We ran r2SCAN on Ti<sub>4</sub>Mn<sub>5</sub>NiSi<sub>2</sub> in Amm2 and found that its volume is 14 Å³/atom.
When TiV<sub>4</sub>W<sub>3</sub> in P-4m2 is calculated with r2SCAN, the volume is 15 Å³/atom.